Within DFT (r2SCAN), an O atom (bonded to 3 In; 3.79 Å from the defect) at an O vacancy holding one H (charge +1; as H on metal; the missing O was bonded to 2 In and 1 Ga; nearest metals Ga at 1.9 Å, In at 2.3 Å, In at 2.6 Å, Zn at 2.8 Å and In at 3.1 Å) in amorphous InGaZnO4 (cooled at 270 K/ps) (remark: such values missed their lab check; a learned potential made the glass) is found to have a quadrupole coupling C_Q of ¹⁷O of 4.61 MHz and a field-gradient asymmetry η of 0.35.